We ran transition-state theory on HSE06-D3(BJ)//r²SCAN+rVV10 on the reaction Ru(tmm)(CO)3 → Ru(tmm)(CO)2* + CO (Ru(tmm)(CO)3 = tricarbonyl(trimethylenemethane)ruthenium) at a full inhibitor layer of benzotriazole (bound by benzotriazole + OH* → C6H4N3* + H2O; 2.1 per nm²) on amorphous SiO2 with 4.1 OH per 100 Å² of surface (1.45 nm² slab cell, gas phase at 10 Pa) (remark: not checked against measurements; an unconfirmed saddle; one patch of a glass that a learned potential made; the slab has a lower form; with estimated vibrations) and found that its log10 of the surface reaction rate constant relative to the adsorbed state, k in s⁻¹, T = 250 °C is -9.3.